First-principles data

Ra₅Nb₄O₁₅ [P3̄m1] | a fit to the RPA's screening (on r2SCAN's bands) | inverse range of the dielectric screening 1.42 Å⁻¹
Sr3Ga3TaSi2O14 [P321] | a fit to the RPA's screening (on r2SCAN's bands) | inverse range of the dielectric screening 1.40 Å⁻¹
RaY₂F₈ [C2/m] | a fit to the RPA's screening (on r2SCAN's bands) | inverse range of the dielectric screening 1.46 Å⁻¹
Ag₂CdSiTe₄ [I4̄] | a fit to the RPA's screening (on r2SCAN's bands) | inverse range of the dielectric screening 1.16 Å⁻¹
LiCaSb [Pnma] | a fit to the RPA's screening (on r2SCAN's bands) | inverse range of the dielectric screening 1.15 Å⁻¹
ZnGa₂O₄ spinel | a fit to the RPA's screening (on r2SCAN's bands) | inverse range of the dielectric screening 1.48 Å⁻¹
Sb₂TeBr [R3̄m] | a fit to the RPA's screening (on r2SCAN's bands) | inverse range of the dielectric screening 1.13 Å⁻¹
Y₃TaO₇ [C222₁] | a fit to the RPA's screening (on r2SCAN's bands) | inverse range of the dielectric screening 1.42 Å⁻¹
InGeTe3 [P-31m] | a fit to the RPA's screening (on r2SCAN's bands) | inverse range of the dielectric screening 1.16 Å⁻¹
defect chalcopyrite HgGa₂Te₄ | a fit to the RPA's screening (on r2SCAN's bands) | inverse range of the dielectric screening 1.15 Å⁻¹
InAl₂F₉ [P321] | a fit to the RPA's screening (on r2SCAN's bands) | inverse range of the dielectric screening 1.47 Å⁻¹
ZnAlON [Pmc21] | a fit to the RPA's screening (on r2SCAN's bands) | inverse range of the dielectric screening 1.40 Å⁻¹
MgCdSe₂ [P4̄m2] | a fit to the RPA's screening (on r2SCAN's bands) | inverse range of the dielectric screening 1.16 Å⁻¹
In₂AlN₃ [Cmc2₁] | a fit to the RPA's screening (on r2SCAN's bands) | inverse range of the dielectric screening 1.34 Å⁻¹
CaHgZn₂S₄ [I4̄2m] | a fit to the RPA's screening (on r2SCAN's bands) | inverse range of the dielectric screening 1.23 Å⁻¹
HgZn₂SeS₂ [Cmc2₁] | a fit to the RPA's screening (on r2SCAN's bands) | inverse range of the dielectric screening 1.24 Å⁻¹
cubic BaF2 [Fm-3m] | a fit to the RPA's screening (on r2SCAN's bands) | inverse range of the dielectric screening 1.39 Å⁻¹
MgHgSe2 [Pmn21] | a fit to the RPA's screening (on r2SCAN's bands) | inverse range of the dielectric screening 1.14 Å⁻¹
MgAl₂SiN₄ [Pmn2₁] | a fit to the RPA's screening (on r2SCAN's bands) | inverse range of the dielectric screening 1.39 Å⁻¹
InSnTe [R3̄m] | a fit to the RPA's screening (on r2SCAN's bands) | inverse range of the dielectric screening 1.08 Å⁻¹
Mg₂CdO₃ [P3̄m1] | a fit to the RPA's screening (on r2SCAN's bands) | inverse range of the dielectric screening 1.45 Å⁻¹
ScSbS₃ [P2₁/m] | a fit to the RPA's screening (on r2SCAN's bands) | inverse range of the dielectric screening 1.25 Å⁻¹
BaZnOS [Cmcm] | a fit to the RPA's screening (on r2SCAN's bands) | inverse range of the dielectric screening 1.32 Å⁻¹
wurtzite-stannite Cu2ZnGeS4 [Pmn21] | a fit to the RPA's screening (on r2SCAN's bands) | inverse range of the dielectric screening 1.29 Å⁻¹